First-principles data

Crystal & Symmetry & System & Theory & Remark & Mean electron mass [electron masses] \\
\hline
PbTe2O5 & P21/c & - & PBE+rVV10L & doubtful & 0.87 \\
SrPbHf$_2$O$_6$ & I$\bar{4}$2m, tetragonal & - & AM05 & doubtful & 0.45 \\
W$_5$S$_6$Se$_4$ & Cm, monoclinic & - & DFT-LDA & doubtful & 0.57 \\
HfZrO$_4$ & Cmmm, orthorhombic & - & DFT-LDA & doubtful & 0.82 \\
Al$_3$PAs$_2$ & Imm2, orthorhombic & - & DFT (PBE) & doubtful & 0.32 \\
monoclinic K$_2$SnBr$_6$ & - & - & DFT (r2SCAN) & - & 0.66 \\
YSc$_2$InN$_4$ & Cmme, orthorhombic & - & DFT (PBEsol) & - & 0.27 \\
Si$_5$Ge$_3$ & P$\bar{4}$3m, cubic & ε$_{biax}$ = +2.4% in the (111) plane, all other strains zero & revPBE & - & 0.14 \\